{"formula": "bare Al(111) surface", "case": "band of the Ru-C stretch of C bonded to O and Ru (mixed with the skeletal bend at C bonded to three C and Ru; skeletal bend at Ru bonded to three Al and six C; one mode per cell) at the reacting site after the step Ru(dmbd)(CO)3 → Ru(dmbd)(CO)2* + CO* (dmbd = 2,3-dimethylbutadiene), 1.1 nm² cell", "xc": "rev-vdW-DF2", "remark": "not checked against measurements; the product may have lower forms", "infrared intensity I⊥ (per cell, field perpendicular to the surface plane) [km/mol]": 0.4}